Simulation summary

According to SG4, phosphorus substituting for tin ($\mathrm{P_{Sn}}$) (next to 2 Ge and 2 Si) in Sn$_{2}$GeSi$_{9}$ (P1) (sublattice concentration 1/4) (remark: doubtful: it includes the strain energy of another functional's geometry) has a ΔE$_{sub}$ of -0.1 eV. According to r2SCAN+rVV10, palladium substituting for mercury ($\mathrm{Pd_{Hg}}$) in cinnabar (mercury sulfide) (sublattice concentration 1/12) has a ΔE$_{sub}$ of 0.7 eV. According to AM05, calcium substituting for strontium ($\mathrm{Ca_{Sr}}$) in Sr$_{3}$Rh$_{2}$Zn (R-3c) (sublattice concentration 1/12) (remark: doubtful: it includes the strain energy of another functional's geometry) has a ΔE$_{sub}$ of 0.0 eV. At the PET-OMat-S+D3(BJ) (machine-learned potential) level, As substituting for Se (site 2 of 2) in Cd2Hg3S3Se2 (Imm2) (1 in 6) shows a ΔE$_{sub}$ of 1.5 eV. At the SOGGA level, indium substituting for copper ($\mathrm{In_{Cu}}$) (site 2 of 2) in famatinite Cu$_{3}$SbS$_{4}$ (I-42m) (sublattice concentration 1/12) (remark: doubtful: it includes the strain energy of another functional's geometry) shows a ΔE$_{sub}$ of 0.1 eV. At the DFT (PBEsol) level, boron substituting for carbon ($\mathrm{B_{C}}$) (next to 1 Al and 3 W) in WAlC$_{2}$ (P3m1) (sublattice concentration 1/18) shows a ΔE$_{sub}$ of 0.5 eV. At the HSE06 hybrid DFT level, In substituting for Sn in SrLa2Sn2 (P4/mbm) (1 in 12) shows a ΔE$_{sub}$ of 0.8 eV. According to MACE-MPA-0+D3(BJ) (machine-learned potential), Pb substituting for Sn in Ag2HgSnSTe3 (Cm) (1 in 4) has a ΔE$_{sub}$ of 0.6 eV. At the r2SCAN meta-GGA level, O substituting for N (next to 5 Hf and 1 Ti) in Hf2TiN3 (P21/m) (1 in 12) shows a ΔE$_{sub}$ of -1.1 eV. According to HSE06 hybrid DFT, arsenic substituting for silicon ($\mathrm{As_{Si}}$) in Sc$_{2}$SiS (Cmcm) (sublattice concentration 1/8) (remark: doubtful: it includes the strain energy of another functional's geometry) has a ΔE$_{sub}$ of -0.4 eV. At the r2SCAN meta-GGA level, sulfur substituting for bismuth ($\mathrm{S_{Bi}}$) in MgAgBi (P4/nmm) (sublattice concentration 1/8) shows a ΔE$_{sub}$ of -1.0 eV. According to MACE-MPA-0+D3(BJ) (machine-learned potential), gold substituting for germanium ($\mathrm{Au_{Ge}}$) in germanium disulfide (I-42d) (sublattice concentration 1/10) has a ΔE$_{sub}$ of 3.2 eV. At the HSE06 hybrid DFT level, P substituting for C (next to 3 Hf, 1 Nb and 2 Ta) in Hf3Ta4NbC8 (P2/m) (1 in 16) (remark: doubtful: it includes the strain energy of another functional's geometry) shows a ΔE$_{sub}$ of 1.7 eV. According to SOGGA, lithium substituting for sodium ($\mathrm{Li_{Na}}$) (site 2 of 3) in Na$_{2}$PdO$_{3}$ (C2/m) (sublattice concentration 1/12) has a ΔE$_{sub}$ of -1.0 eV. At the vdW-DF level, indium substituting for aluminum ($\mathrm{In_{Al}}$) (next to 10 Al and 3 Co) in Co$_{2}$Al$_{5}$ (P6$_{3}$/mmc) (sublattice concentration 1/20) (remark: doubtful: it includes the strain energy of another functional's geometry) shows a ΔE$_{sub}$ of 1.3 eV. At the optB88-vdW level, tin substituting for indium ($\mathrm{Sn_{In}}$) in Ti$_{2}$Ir$_{2}$Co$_{2}$ZnIn (P-4m2) (sublattice concentration 1/4) (remark: doubtful: it includes the strain energy of another functional's geometry) shows a ΔE$_{sub}$ of -0.1 eV. At the HSE06 hybrid DFT level, phosphorus substituting for sulfur ($\mathrm{P_{S}}$) (site 3 of 3) in Hg$_{5}$ZnS$_{3}$Se$_{3}$ (P3m1) (sublattice concentration 1/9) shows a ΔE$_{sub}$ of 1.8 eV. At the MACE-MPA-0 (machine-learned potential) level, silver substituting for palladium ($\mathrm{Ag_{Pd}}$) (site 2 of 3) in Y$_{2}$Pd$_{4}$CuGa$_{3}$ (C222) (sublattice concentration 1/12) shows a ΔE$_{sub}$ of 1.1 eV. According to r2SCAN meta-GGA, Se-site As (AsSe) in K5CoSeO2 (P4/mmm, #123) (substituted fraction x = 1/4) has a ΔE$_{sub}$ of 2.5 eV. At the r2SCAN+SOC level, tin substituting for aluminum ($\mathrm{Sn_{Al}}$) in Mg$_{6}$ZnAl (P-6m2) (sublattice concentration 1/6) (remark: doubtful: it includes the strain energy of another functional's geometry) shows a ΔE$_{sub}$ of -0.3 eV. According to r2SCAN meta-GGA, I substituting for Se in Sc5CSe4 (I4/m) (1 in 12) has a ΔE$_{sub}$ of 2.6 eV. At the r2SCAN meta-GGA level, W substituting for Ta in TaRuPt2 (P4/mmm) (1 in 8) shows a ΔE$_{sub}$ of 2.0 eV. According to SCAN, bismuth substituting for tellurium ($\mathrm{Bi_{Te}}$) in ordered PbSe$_{0.75}$Te$_{0.25}$ (P4/mmm) (sublattice concentration 1/4) (remark: doubtful: it includes the strain energy of another functional's geometry) has a ΔE$_{sub}$ of 1.4 eV. At the r2SCAN+rVV10 level, manganese substituting for nickel ($\mathrm{Mn_{Ni}}$) in Mg$_{2}$Ni$_{3}$As (R-3m) (sublattice concentration 1/12) shows a ΔE$_{sub}$ of 0.4 eV. According to MACE-MPA-0 (machine-learned potential), thallium substituting for aluminum ($\mathrm{Tl_{Al}}$) (next to 2 Al and 10 Pt) in Pt$_{5}$Al$_{3}$ (Pbam) (sublattice concentration 1/12) has a ΔE$_{sub}$ of 2.7 eV. According to HSE06 hybrid DFT, copper substituting for titanium ($\mathrm{Cu_{Ti}}$) in gamma-titanium aluminide (P4/mmm) (sublattice concentration 1/16) has a ΔE$_{sub}$ of 0.8 eV. According to r2SCAN-L, V substituting for Cr in MoCr2 (Fd-3m) (1 in 16) has a ΔE$_{sub}$ of -0.2 eV. At the r2SCAN+rVV10 level, Li substituting for Au in Au2AgIn2Sn (P-4m2) (1 in 8) shows a ΔE$_{sub}$ of 0.4 eV. According to SevenNet-l3i5 (machine-learned potential), manganese substituting for nickel ($\mathrm{Mn_{Ni}}$) (next to 3 Cr and 9 Ni) in CrNi$_{5}$ (P-62m) (sublattice concentration 1/30) has a ΔE$_{sub}$ of 0.2 eV. At the DFT (PBEsol) level, Fe substituting for Ru (site 3 of 3) in MgY6Ru5 (C2/m) (1 in 10) shows a ΔE$_{sub}$ of 1.1 eV. According to r2SCAN+D3(BJ)-ATM, phosphorus substituting for sulfur ($\mathrm{P_{S}}$) (site 6 of 6) in Cd$_{4}$Hg$_{3}$S$_{6}$Se (P1) (sublattice concentration 1/12) (remark: doubtful: it includes the strain energy of another functional's geometry) has a ΔE$_{sub}$ of 2.0 eV. At the MACE-MPA-0 (machine-learned potential) level, aluminum substituting for gallium ($\mathrm{Al_{Ga}}$) (next to 6 Ga, 3 Rh, 4 Ru and 1 Sc) in ScRu$_{2}$RhGa$_{4}$ (R-3m) (sublattice concentration 1/16) shows a ΔE$_{sub}$ of -0.7 eV.